Simulation summary

## LiInTeSe in Cc
r2SCAN+rVV10 results
formation energy per atom: -0.88 eV per atom

## Ca3Ni2Ga3 in Cmcm
r2SCAN results
formation energy per atom: -0.46 eV per atom

## V3GaO in Cmcm
r2SCAN results
formation energy per atom: -0.98 eV per atom

## YAl15As16S48 in Cm
optB86b-vdW results
formation energy per atom: -0.65 eV per atom

## Mg6AgGa5 in Cmmm
r2SCAN results
formation energy per atom: -0.14 eV per atom

## Th3AsSe2 in C2/c
r2SCAN+rVV10 results
formation energy per atom: -1.71 eV per atom

## ScMo7(P2O7)8 in P-1
r2SCAN+U results
formation energy per atom: -2.40 eV per atom

## ThCo2Ni3 in P6/mmm
r2SCAN results
formation energy per atom: -0.17 eV per atom

## CaNiGe2O6 in C2/c
r2SCAN+U results
formation energy per atom: -2.16 eV per atom

## cesium manganese trichloride in R-3m
r2SCAN+U+rVV10 results
formation energy per atom: -1.98 eV per atom
experimental value: formation enthalpy = -228.8 kcal/mol, or -1.984 eV/atom (CsMnCl3-I, rhombohedral, 298 K, solution calorimetry)

## Ba3Ru2IrO9 in R-3m
r2SCAN results
formation energy per atom: -1.99 eV per atom

## CaHf2Ir3 in P-3m1
r2SCAN results
formation energy per atom: -0.78 eV per atom